Calculated properties

- Ca2Co2AlC in Immm: r2SCAN average QTAIM charge of Ca 1.39 e, average QTAIM charge of Co -1.23 e, average QTAIM charge of Al 1.12 e, average QTAIM charge of C -1.44 e
- tetragonal Cl2 F4 K2 Rh1 in I4/mmm: r2SCAN average Bader volume per K atom 20.9 Å^3, average Bader volume per Rh atom 10.9 Å^3, average Bader volume per Cl atom 28.4 Å^3, average Bader volume per F atom 16.1 Å^3
- triclinic Cl2 Nb1 S1 Se1 in P$\bar{1}$: r2SCAN+rVV10 average Bader volume per Nb atom 12.2 Å^3, average Bader volume per Se atom 27.2 Å^3, average Bader volume per S atom 22.6 Å^3, average Bader volume per Cl atom 26.3 Å^3
- orthorhombic Ca1 Cu1 La1 Te3 in Cmcm: r2SCAN+rVV10 energy above hull (E$_{hull}$) 75 meV per atom, cohesive energy per atom 4.40 eV per atom, crystal density 5.73 g/cc, ΔE$_f$ with SOC -1.380 eV per atom
- wadeite-type Rb$_2$SnSi$_3$O$_9$: r2SCAN V$_{zz}$ at the Si nucleus 3.35 ×10²¹ V/m², electric field gradient asymmetry η at the silicon nucleus 0.83
- monoclinic Cs3 Pr2 Tb1 Te6 in C2/m: r2SCAN+rVV10 electron effective mass m$_e$* along the b direction 0.42 m₀, a-axis electron effective mass 0.42 m₀, conduction-band effective mass normal to the (001) plane 0.64 m₀
- monoclinic C$_8$H$_{10}$Br$_2$MnN$_4$O$_2$ in C2/c: r2SCAN+rVV10 single-crystal elastic constant C44 6.6 GPa, single-crystal elastic constant C55 7.3 GPa, single-crystal elastic constant C66 3.5 GPa, single-crystal elastic constant C15 0.8 GPa, single-crystal elastic constant C25 -1.0 GPa, single-crystal elastic constant C35 -2.9 GPa
- RbPt2F11 in Ibam: r2SCAN V$_{zz}$ at the Rb nucleus -2.71 ×10²¹ V/m², electric field gradient asymmetry η at the rubidium nucleus 0.70, Rb NQCC (absolute value) 8.76 MHz, highest NQR transition frequency for Rb 4.72 MHz